* RhCp(CO)2 adsorbed on Rh(211) precovered with 1.7 (Cp) per nm², A = 1.78 nm²: rev-vdW-DF2 (remark: the layer rearranges into a higher form than its reference, and a lower one may exist; an adsorbate's ring lies on the surface, and has nearly left its metal; the search may have missed a lower arrangement of the layer) net Bader charge on the adsorbate -0.70 e, work function change on adsorption 0.09 eV, highest harmonic wavenumber of the adsorbate 3121 cm-1
* BH₂* on hfac-precovered Ir(111) (1.9 hfac/nm²), 1.61 nm² cell, hfac: hexafluoroacetylacetonate: rev-vdW-DF2 net Bader charge on the adsorbate 0.22 e, work function change on adsorption -0.07 eV, highest harmonic wavenumber of the adsorbate 1818 cm-1
* NH3 adsorbed on Mo(110) precovered with 1.1 PhMe per nm², A = 1.75 nm²: rev-vdW-DF2 net Bader charge on the adsorbate 0.03 e, work function change on adsorption -0.31 eV, highest harmonic wavenumber of the adsorbate 3419 cm-1